Computed values

compound  symmetry  theory  result
Zr2GeAs3  P-4m2  r²SCAN  V/N 19 Å³/atom
SrPd2In2  P4/nmm  r²SCAN  Im ε$_{inter}$ at ħω = 0.5 eV 84; Im ε$_{inter}$ at ħω = 0.75 eV 56; Im ε$_{inter}$ at ħω = 1 eV 34; Im ε$_{inter}$ at ħω = 1.25 eV 24; Im ε$_{inter}$ at ħω = 1.5 eV 17; Im ε$_{inter}$ at ħω = 2 eV 9.0
Ba$_{2}$Sn$_{2}$Sb$_{2}$P  #12  r2SCAN+rVV10  electronic density of states N(E$_{F}$) with SO coupling 0.28 per eV per atom
Ti$_{5}$Ta$_{2}$Mo$_{5}$  #12  r²SCAN  DOS(E$_{F}$) 1.24 per eV per atom
PbV$_{2}$(P$_{2}$O$_{7}$)$_{2}$  #2  r2SCAN+U  shear modulus μ 42.6 GPa; elastic modulus (E) 108 GPa; Poisson ratio (ν) 0.27; crystal density 4.17 g/cm3; B 70.4 GPa; universal anisotropy index (5G_V/G$_{R}$ + K$_{V}$/K$_{R}$ − 6) 1.9
PuSb2  Cmce  r2SCAN+rVV10  largest sphere-integrated spin magnetisation 4.95 μB; energy of the lowest competing magnetic order relative to the lowest altermagnetic order -25 meV per magnetic atom
Rb3KF6  C2/m  r2SCAN shifted to the HSE06 gap  principal refractive index at 589 nm (56° from a) 1.35; 589 nm refractive index for polarization 15° off the c-axis 1.36; refractive index at 589 nm for light polarized along b 1.64
Sc$_{3}$Mg$_{3}$Zn$_{2}$  #160  r²SCAN  absorption cross section per unit volume of a small sphere in water from 400 to 700 nm 18 μm²/μm³; absorption cross section per unit volume of a small sphere in water from 700 to 1350 nm 6.6 μm²/μm³
Na$_{2}$HfGe$_{2}$O$_{7}$  #2  r²SCAN  electron effective mass at 15° from c* 0.43 m0; effective electron mass at 12° to the a direction 0.45 m0; electron effective mass at 16° from the b axis 0.50 m0
Zr$_{4}$MnCu$_{3}$  #123  r²SCAN  spontaneous magnetization 0.035 T; electron spin polarisation at ε$_{F}$ -6 %
RbCoTaS$_{3}$  #11  r²SCAN  electronic density of states N(E$_{F}$) with SO coupling 0.17 per eV per atom; cohesive energy including spin-orbit coupling 4.74 eV per atom
C$_{6}$H$_{8}$Cl$_{4}$N$_{4}$Pd  #14  r2SCAN+rVV10  m$_{h}$ at 3° to [100] 3.7 m0; m$_{h}$ at 3° to the (001) plane normal 38 m0; effective hole mass parallel to b 39 m0
LaYGaAl  F-43m  r²SCAN  absorption cross section per unit volume of a small sphere in water from 400 to 700 nm 13 μm²/μm³; absorption cross section per unit volume of a small sphere in water from 700 to 1350 nm 2.8 μm²/μm³
Mg$_{5}$Au$_{2}$Ga$_{5}$  #12  r²SCAN  V/N 19 Å³/atom
SrY$_{2}$Al$_{9}$  #166  r²SCAN  shear modulus μ 41.1 GPa; elastic modulus (E) 104 GPa; Poisson ratio (ν) 0.27; crystal density 3.48 g/cm3; B 74.3 GPa; universal anisotropy index (5G_V/G$_{R}$ + K$_{V}$/K$_{R}$ − 6) 0.50
Sr$_{2}$Rh$_{4}$SnSb$_{3}$  #115  r²SCAN  Drude plasma frequency 3.97 eV; RMS Fermi velocity 5.03 ×10⁵ m/s; electrical resistivity times electron MFP 16.4 ×10⁻¹⁶ Ω m²; lowest Drude plasma frequency 3.08 eV; maximum plasma energy ħω_p 4.34 eV; ρλ along the most favorable axis 13.1 ×10⁻¹⁶ Ω m²
SrCaLaBiO$_{6}$  #118  r²SCAN  effective mass of electrons in the (001) plane 0.71 m0; electron effective mass along [001] 0.50 m0
CaAg$_{3}$  #166  r²SCAN  minimum Ag–Ag interatomic distance 2.80 Å; minimum calcium–silver bond distance d$_{min}$ 3.24 Å
LaNbRuGe$_{2}$  #119  r²SCAN  formation enthalpy -0.6 eV per atom
Ti$_{4}$AgIn$_{3}$  #139  r²SCAN  compression modulus 103 GPa
BaSr$_{3}$Ir  #63  r2SCAN+rVV10  Drude plasma frequency 2.45 eV; RMS Fermi velocity 4.13 ×10⁵ m/s; electrical resistivity times electron MFP 34.9 ×10⁻¹⁶ Ω m²; lowest Drude plasma frequency 2.13 eV; maximum plasma energy ħω_p 2.72 eV; ρλ along the most favorable axis 28.7 ×10⁻¹⁶ Ω m²
HoOsB$_{4}$  #55  r²SCAN  minimum B–B interatomic distance 1.72 Å; minimum osmium–boron bond distance d$_{min}$ 2.25 Å; minimum holmium–boron bond distance d$_{min}$ 2.63 Å
Zr$_{3}$NiPd$_{3}$As$_{4}$  #6  r²SCAN  Drude plasma frequency 1.05 eV; RMS Fermi velocity 2.63 ×10⁵ m/s; electrical resistivity times electron MFP 126 ×10⁻¹⁶ Ω m²; lowest Drude plasma frequency 0.82 eV; maximum plasma energy ħω_p 1.19 eV; ρλ along the most favorable axis 104 ×10⁻¹⁶ Ω m²
Ir5Zn2GaB2  P4/mbm  r²SCAN  mean imaginary part of the interband dielectric function from 800 to 2500 nm 25